Computed values

methylated a-SiO₂ (SiOCH model) with 2.8 Si-CH₃ and 1.4 OH per nm², pinacolborane adsorbed, surface cell area 1.45 nm²
functional: transition-state theory on r2SCAN+rVV10
remark: not checked against measurements; one patch of a glass that a learned potential made; the slab may have a lower form
activation energy for molecular desorption from the Arrhenius equation at 250 °C: 0.66 eV
base-10 logarithm of the Arrhenius A factor for non-dissociative desorption in s⁻¹ at 250 °C: 17.3
log10 of the first-order rate constant for molecular desorption in s⁻¹ at 150 °C: 9.5
log10 of the first-order rate constant for molecular desorption in s⁻¹ at 250 °C: 11.0
log10 of the first-order rate constant for molecular desorption in s⁻¹ at 350 °C: 12.0
log10 of the first-order rate constant for molecular desorption in s⁻¹ at 450 °C: 12.7

clean Ru(0001) surface, tetrakis(dimethylamido)hafnium adsorbed on a full inhibitor layer of butylamine (bound by BuNH2 → C4H10N* + ½ H2; 2.5 per nm²), surface cell area 1.57 nm²
functional: transition-state theory on r2SCAN+rVV10
remark: not checked against measurements; with estimated vibrations
activation energy for molecular desorption from the Arrhenius equation at 250 °C: 0.89 eV
base-10 logarithm of the Arrhenius A factor for non-dissociative desorption in s⁻¹ at 250 °C: 19.1
log10 of the first-order rate constant for molecular desorption in s⁻¹ at 150 °C: 8.5
log10 of the first-order rate constant for molecular desorption in s⁻¹ at 250 °C: 10.5
log10 of the first-order rate constant for molecular desorption in s⁻¹ at 350 °C: 11.9

β-Si3N4(0001) with 6.0 OH and 6.0 NH per nm², carrying the product of Ru(dmbd)(CO)3 → Ru(dmbd)(CO)2* + CO, H2 adsorbed, surface cell area 1.50 nm²
functional: transition-state theory on optB88-vdW//r2SCAN+rVV10
remark: not checked against measurements; the slab has a lower form
activation energy for molecular desorption from the Arrhenius equation at 250 °C: 0.02 eV
log10 of the first-order rate constant for molecular desorption in s⁻¹ at 150 °C: 12.5
log10 of the first-order rate constant for molecular desorption in s⁻¹ at 250 °C: 12.6
log10 of the first-order rate constant for molecular desorption in s⁻¹ at 350 °C: 12.6
log10 of the first-order rate constant for molecular desorption in s⁻¹ at 450 °C: 12.6

clean W(110) surface, TaCl5 adsorbed on a full inhibitor layer of (dimethylamino)trimethylsilane (bound by SiMe3(NMe2) → SiC5H14N* + ½ H2; 2.0 per nm²), less one molecule per cell,, surface cell area 1.48 nm²
functional: transition-state theory on rev-vdW-DF2//r2SCAN+rVV10
remark: not checked against measurements; with estimated vibrations
activation energy for molecular desorption from the Arrhenius equation at 400 °C: 4.51 eV
log10 of the first-order rate constant for molecular desorption in s⁻¹ at 250 °C: -25.7
log10 of the first-order rate constant for molecular desorption in s⁻¹ at 400 °C: -15.9
log10 of the first-order rate constant for molecular desorption in s⁻¹ at 550 °C: -9.8